Computed values

| formula | symmetry | functional | result |
|---|---|---|---|
| ordered In0.5Al0.5Sb | R3m | r²SCAN+rVV10 | In 5s orbital occupancy per atom 1.1; occupied In 5s band center relative to the valence band maximum -6.01 eV; In 5p orbital occupancy per atom 1.9; Al 3p orbital occupancy per atom 1.9; Sb 5s orbital occupancy per atom 1.4; occupied Sb 5s band center relative to the valence band maximum -9.51 eV |
| ordered CsI0.8Cl0.2 | Immm | r²SCAN+rVV10 | Cs 5p orbital occupancy per atom 6.0; occupied Cs 5p band center relative to the valence band maximum -6.83 eV; I 5p orbital occupancy per atom 5.8; occupied I 5p band center relative to the valence band maximum -0.35 eV; Cl 3p orbital occupancy per atom 5.8; occupied Cl 3p band center relative to the valence band maximum -1.04 eV |
| ZnNiLa | Pnma | r²SCAN | Zn 3d orbital occupancy per atom 9.9; normalized first moment of the occupied Zn 3d projected density of states about EF -7.18 eV |
| Pu2TlRb3O9 | P-3m1 | r²SCAN+U | Pu 6d orbital occupancy per atom 1.7; occupied Pu 6d band center relative to the valence band maximum -3.87 eV; Pu 5f orbital occupancy per atom 4.7; occupied Pu 5f band center relative to the valence band maximum -2.69 eV; O 2p orbital occupancy per atom 4.6; occupied O 2p band center relative to the valence band maximum -2.77 eV |
| BaCuPO4F | P2_12_12_1 | r²SCAN | Ba 5p orbital occupancy per atom 6.0; occupied Ba 5p band center relative to the valence band maximum -11.19 eV; Cu 3d orbital occupancy per atom 9.2; occupied Cu 3d band center relative to the valence band maximum -2.27 eV; P 3p orbital occupancy per atom 1.1; occupied P 3p band center relative to the valence band maximum -5.95 eV |
| MgZr6Zn23 | Fm-3m | r²SCAN | Zr 4d orbital occupancy per atom 3.9; normalized first moment of the occupied Zr 4d projected density of states about EF -1.85 eV; Zn 3d orbital occupancy per atom 10; normalized first moment of the occupied Zn 3d projected density of states about EF -7.56 eV |
| RbAg2FeV2O8 | P-3 | r²SCAN+U | V 3d orbital occupancy per atom 3.0; occupied V 3d band center relative to the valence band maximum -3.58 eV; O 2p orbital occupancy per atom 4.9; occupied O 2p band center relative to the valence band maximum -2.79 eV |
| Cu2LaSb2O4Te2 | I4/mmm | r²SCAN+rVV10 | Te 5s orbital occupancy per atom 1.8; normalized first moment of the occupied Te 5s projected density of states about EF -11.59 eV; Te 5p orbital occupancy per atom 4.6; normalized first moment of the occupied Te 5p projected density of states about EF -3.12 eV |
| SnRhPt2 | P4/mmm | r²SCAN | Pt 5d orbital occupancy per atom 9.0; normalized first moment of the occupied Pt 5d projected density of states about EF -3.50 eV; Rh 4d orbital occupancy per atom 8.4; normalized first moment of the occupied Rh 4d projected density of states about EF -2.33 eV; Sn 5s orbital occupancy per atom 1.4; normalized first moment of the occupied Sn 5s projected density of states about EF -7.88 eV |
| ordered Hf0.25Zr0.75Co2 | R3m | r²SCAN | Hf 5d orbital occupancy per atom 3.1; normalized first moment of the occupied Hf 5d projected density of states about EF -2.74 eV; Zr 4d orbital occupancy per atom 3.2; normalized first moment of the occupied Zr 4d projected density of states about EF -2.67 eV; Co 3d orbital occupancy per atom 7.8; normalized first moment of the occupied Co 3d projected density of states about EF -2.52 eV |
| AuPd2La3 | R-3c | r²SCAN | La 5d orbital occupancy per atom 2.0; normalized first moment of the occupied La 5d projected density of states about EF -2.12 eV; La 4f orbital occupancy per atom 0.2; normalized first moment of the occupied La 4f projected density of states about EF -2.25 eV; Pd 4d orbital occupancy per atom 9.2; normalized first moment of the occupied Pd 4d projected density of states about EF -3.55 eV |
| Zr3Ru2RhGa3 | P-62m | r²SCAN | Ga 4s orbital occupancy per atom 1.1; normalized first moment of the occupied Ga 4s projected density of states about EF -6.88 eV; Ga 4p orbital occupancy per atom 2.2; normalized first moment of the occupied Ga 4p projected density of states about EF -2.87 eV |
| In6HgTe4 | P-1 | r²SCAN+rVV10 | Hg 5d orbital occupancy per atom 9.9; normalized first moment of the occupied Hg 5d projected density of states about EF -7.44 eV; In 5s orbital occupancy per atom 1.5; normalized first moment of the occupied In 5s projected density of states about EF -4.52 eV; In 5p orbital occupancy per atom 1.6; Te 5s orbital occupancy per atom 1.7 |
| Fr2SiAs2 | Ibam | r²SCAN+rVV10 | Si 3p orbital occupancy per atom 2.5; As 4s orbital occupancy per atom 1.7; occupied As 4s band center relative to the valence band maximum -10.11 eV; As 4p orbital occupancy per atom 4.1; occupied As 4p band center relative to the valence band maximum -2.15 eV |
| manganese sulfate (MnSO4) | Pnma | r²SCAN+U | Mn 3d orbital occupancy per atom 5.1; occupied Mn 3d band center relative to the valence band maximum -2.18 eV; S 3p orbital occupancy per atom 1.2; occupied S 3p band center relative to the valence band maximum -7.33 eV; O 2p orbital occupancy per atom 5.0; occupied O 2p band center relative to the valence band maximum -4.11 eV |
| C6H4O2NBr | P-1 | r²SCAN+rVV10 | C 2p orbital occupancy per atom 2.8; occupied C 2p band center relative to the valence band maximum -4.55 eV; H 1s orbital occupancy per atom 0.7; occupied H 1s band center relative to the valence band maximum -5.58 eV; O 2p orbital occupancy per atom 4.4; occupied O 2p band center relative to the valence band maximum -3.26 eV |
| Y2NiCu4Ga3 | P-4m2 | r²SCAN | Y 4d orbital occupancy per atom 2.1; normalized first moment of the occupied Y 4d projected density of states about EF -2.41 eV; Ni 3d orbital occupancy per atom 8.9; normalized first moment of the occupied Ni 3d projected density of states about EF -1.46 eV; Cu 3d orbital occupancy per atom 9.7; normalized first moment of the occupied Cu 3d projected density of states about EF -3.40 eV |
| Ta5W4Fe | P4/mmm | r²SCAN | Ta 5d orbital occupancy per atom 4.0; normalized first moment of the occupied Ta 5d projected density of states about EF -2.30 eV; W 5d orbital occupancy per atom 5.0; normalized first moment of the occupied W 5d projected density of states about EF -2.13 eV; Fe 3d orbital occupancy per atom 6.8; normalized first moment of the occupied Fe 3d projected density of states about EF -2.10 eV |
| Ti2AgIn3 | P4/mmm | r²SCAN | Ti 3d orbital occupancy per atom 2.9; normalized first moment of the occupied Ti 3d projected density of states about EF -1.27 eV; Ag 4d orbital occupancy per atom 9.8; normalized first moment of the occupied Ag 4d projected density of states about EF -5.47 eV; In 5s orbital occupancy per atom 1.1; normalized first moment of the occupied In 5s projected density of states about EF -6.35 eV |
| CuIrZrHf | F-43m | r²SCAN | Hf 5d orbital occupancy per atom 3.0; normalized first moment of the occupied Hf 5d projected density of states about EF -2.95 eV; Zr 4d orbital occupancy per atom 3.1; normalized first moment of the occupied Zr 4d projected density of states about EF -2.83 eV; Ir 5d orbital occupancy per atom 7.9; normalized first moment of the occupied Ir 5d projected density of states about EF -3.59 eV |
| W2V3Ti2 | R-3m | r²SCAN | Ti 3d orbital occupancy per atom 2.9; normalized first moment of the occupied Ti 3d projected density of states about EF -1.59 eV; V 3d orbital occupancy per atom 3.9; normalized first moment of the occupied V 3d projected density of states about EF -1.56 eV; W 5d orbital occupancy per atom 5.1; normalized first moment of the occupied W 5d projected density of states about EF -2.18 eV |
| Ag4Mg | I4/m | r²SCAN | Ag 4d orbital occupancy per atom 9.9; normalized first moment of the occupied Ag 4d projected density of states about EF -4.99 eV |
| Zn2FeMn | I4/mmm | r²SCAN | Mn 3d orbital occupancy per atom 5.8; normalized first moment of the occupied Mn 3d projected density of states about EF -2.59 eV; Fe 3d orbital occupancy per atom 6.9; normalized first moment of the occupied Fe 3d projected density of states about EF -2.42 eV; Zn 3d orbital occupancy per atom 10; normalized first moment of the occupied Zn 3d projected density of states about EF -7.53 eV |
| Pt7Ca2BaB2 | R-3m | r²SCAN | Ba 5p orbital occupancy per atom 5.9; normalized first moment of the occupied Ba 5p projected density of states about EF -13.26 eV; Pt 5d orbital occupancy per atom 9.0; normalized first moment of the occupied Pt 5d projected density of states about EF -3.57 eV; B 2p orbital occupancy per atom 2.6; normalized first moment of the occupied B 2p projected density of states about EF -5.13 eV |